DFT (r2SCAN) gives the (11-20) surface of Hf3Se4 (P63/m) a γ_surf of 0.8 J m-2.
DFT (r2SCAN) gives a (001)-oriented surface of copper selenite (CuSeO₃) (P1̄) a γ_surf of 0.3 J m-2.
DFT (r2SCAN) predicts that a (001)-oriented Na₂BSO₄F₃ surface (P1̄) has a γ_surf of 0.2 J m-2.
DFT (r2SCAN) gives a (101̄1)-oriented SrAl₂As₂O₇ surface (R32) a γ_surf of 0.8 J m-2.
DFT (r2SCAN) predicts that a (101̄0)-oriented ZrFe₅Si₃ surface (P6₃/m) has a γ_surf of 2.0 J m-2.
DFT (r2SCAN) predicts that a (001)-oriented HfVO₄ surface (C2/m) has a γ_surf of 0.9 J m-2.
DFT (r2SCAN) predicts that a (107)-oriented Nb₃Al₂ surface (I4/mmm) has a γ_surf of 2.1 J m-2.
DFT (r2SCAN) gives a (101̄1)-oriented LiHo₃GeS₇ surface (P6₃) (remark: may be polar) a γ_surf of 0.8 J m-2.
r2SCAN+rVV10 predicts that a (011̄8)-oriented BiSbTe₃ surface (R3m) has a γ_surf of 0.3 J m-2.
DFT (r2SCAN) predicts that a (110)-oriented MoPd₈ surface (I4/mmm) has a γ_surf of 1.6 J m-2.
r2SCAN+rVV10 gives a (100)-oriented SiAs₄Se₈ surface (F4̄3m) a γ_surf of 0.3 J m-2.
r2SCAN+rVV10 gives a (011̄2)-oriented Li₅Zr₃Se₈ surface (R3̄m) a γ_surf of 0.6 J m-2.
DFT (r2SCAN) predicts that a (101)-oriented Ti₁₀CoAs₅ surface (I422) has a γ_surf of 1.7 J m-2.
In the lab, BaF2 (Fm-3m) shows a surface energy of 0.28 J/m² (single crystal, solid-vapour). r2SCAN+rVV10 gives a (110)-oriented surface of frankdicksonite (barium fluoride) a γ_surf of 0.6 J m-2.
DFT (r2SCAN) predicts that a (110)-oriented Li₂TlBi surface (Fm3̄m) has a γ_surf of 0.4 J m-2.
DFT (r2SCAN) gives a (110)-oriented Li₆MgI₈ surface (Fm3̄m) a γ_surf of 0.2 J m-2.
DFT (r2SCAN) gives a (001)-oriented Ta₄BeB₃ surface (Amm2) a γ_surf of 3.9 J m-2.
DFT (r2SCAN) predicts that the (10-12) surface of delta-AuSn (P63/mmc) has a γ_surf of 0.7 J m-2.
r2SCAN+rVV10 gives a (211)-oriented half-Heusler LiMgP surface a γ_surf of 1.2 J m-2.
DFT (r2SCAN) gives a (105)-oriented Ti₅ON₄ surface (Immm) a γ_surf of 1.4 J m-2.
DFT (r2SCAN) predicts that a (101)-oriented Ba₂CdTe₃ surface (Pnma) has a γ_surf of 0.4 J m-2.
DFT (r2SCAN) gives a (101)-oriented CuZn₂AlS₄ surface (I4̄2m) a γ_surf of 0.6 J m-2.
r2SCAN+rVV10 gives a (010)-oriented Ta₃SiTe₆ surface (Pnma) a γ_surf of 0.2 J m-2.
DFT (r2SCAN) gives a (011̄5)-oriented rhombohedral Cu₉S₅ surface (remark: perhaps lowered by a distortion) a γ_surf of 0.2 J m-2.